Calculated properties

When the (Fe_Ga + Ca_Ga) complex in wurtzite gallium(III) nitride (P6_3mc, #186) (charge +1, spin 5/2, about Cs symmetry, nucleus: Ga with 4 N at 1.93 to 1.96 Å, 3.21 Å from the atom with the most spin, mean of 2 alike) is calculated with PBEsol on HSE06 geometries (remark: the ground state is unsure; not a gapped ground state in this method; the isotropic part lacks core polarization), the isotropic ⁶⁹Ga hyperfine coupling a is 10.1 MHz and the axial ⁶⁹Ga hyperfine coupling b (A∥ = a + 2b) is 1.41 MHz.